DFT results

the reaction MoI3* → MoI2* + I* on Si-terminated tetragonal MoSi2(112) / optB88-vdW//rev-vdW-DF2 (remark: the same calculation in rev-vdW-DF2 missed its lab check) / activation barrier from the adsorbed reactant 0.00 eV
decomposition of surface-bound IrO(CH₂CHCHCH₂) to surface-bound Ir(CH₂CHCHCH₂) and oxygen adatom on Ir(111) / optB88-vdW//rev-vdW-DF2 (remark: the same calculation in rev-vdW-DF2 missed its lab check) / activation barrier from the adsorbed reactant 0.45 eV
Mo(NH)(CO)* → Mo(CO)* + NH* on the Mo/N-terminated β-Mo₂N(001) surface / r2SCAN+rVV10//rev-vdW-DF2 (remark: the same calculation in rev-vdW-DF2 missed its lab check) / activation barrier from the adsorbed reactant 1.05 eV
dissociation of adsorbed SiH₂F₂ into adsorbed SiHF₂ and adsorbed H on the Ru/Si-terminated (110) surface of CsCl-type RuSi / r2SCAN+rVV10//rev-vdW-DF2 (remark: the same calculation in rev-vdW-DF2 missed its lab check; it probably has a faster way to split) / activation barrier from the adsorbed reactant 0.47 eV / energy of the transition state relative to the gas-phase reactant -1.41 eV
N(CH₃)₂* dissociation into CH₃NCH₂* and H* on Si-terminated C54 TiSi₂(111) with 8.8 Si adatoms per nm², in-plane cell area 1.36 nm² / RPBE//rev-vdW-DF2 / activation barrier from the adsorbed reactant 1.58 eV / reverse activation barrier from the separately adsorbed products 0.84 eV / energy of the transition state less that on the clean surface, both relative to the gas 0.15 eV
surface reaction SiH₂(ads) → SiH(ads) + H(ads) on Co/Si-terminated CoSi(100) with 12.8 Si adatoms per nm², in-plane cell area 1.17 nm² / r2SCAN+rVV10//rev-vdW-DF2 (remark: the same calculation in rev-vdW-DF2 missed its lab check on clean surfaces' barriers; the surface itself rearranges; the slab's lower magnetic state isn't used) / activation barrier from the adsorbed reactant 1.11 eV / energy of the transition state less that on the clean surface, both relative to the gas 1.69 eV
the reaction cyclo[C(CHC)CCCHCH]* → CCHCHC(C)CHC* on Rh(211) / RPBE//rev-vdW-DF2 / activation barrier from the adsorbed reactant 0.55 eV
decomposition of adsorbed Rh(CH₃)Cl₂ to adsorbed RhCl₂ and adsorbed CH₃ on Al/Rh-terminated RhAl(110) / RPBE//rev-vdW-DF2 / activation barrier from the adsorbed reactant 0.88 eV
decomposition of adsorbed Ti(C₆H₆)(NH₂) to adsorbed Ti(C₆H₆) and adsorbed NH₂ on N/Ti-terminated TiN(100) / optB88-vdW//rev-vdW-DF2 (remark: the same calculation in rev-vdW-DF2 missed its lab check) / activation barrier from the adsorbed reactant 1.49 eV
CH₂CNH_ad → CH₂CN_ad + H_ad on IrSi (011) (Si-terminated, axes b < a < c) / r2SCAN+rVV10//rev-vdW-DF2 (remark: the same calculation in rev-vdW-DF2 missed its lab check) / activation barrier from the adsorbed reactant 1.66 eV / energy of the transition state relative to the gas-phase reactant -1.29 eV
decomposition of adsorbed SiHN(C(CH₃)(NCH₃))(CH₃) to adsorbed Me-amd and SiH on Ni-terminated δ-phase Ni₂Si(100) (lattice parameters b < a < c), Me-amd: N,N'-dimethylacetamidinate / rev-vdW-DF2 (remark: this method missed its lab check) / activation barrier from the adsorbed reactant 0.72 eV
elementary step *Al(N(CH₃)₃) → *Al + *N(CH₃)₃ over Ru(0001) / RPBE//rev-vdW-DF2 / activation barrier from the adsorbed reactant 1.17 eV